First-principles data

- rhombohedral SrPbCl4 (R-3m, rhombohedral), (1,1) superlattice: GGA-PBEsol theoretical VBM–CBM gap 4.11 eV
- cubic Ga4P3Sb (P-43m, cubic): PBEsol+D3 cell volume per atom 22.1 Å^3/atom
- cubic HfPtNiZn (F-43m, cubic), (111) biaxial strain, ε = +1%: HSE theoretical VBM–CBM gap 0.00 eV
- monoclinic AgAlS2 (C2/c, monoclinic): HSE (remark: doubtful: it relaxed to a cell whose proportions differ from the given one's by over 8%) E_f -0.80 eV per atom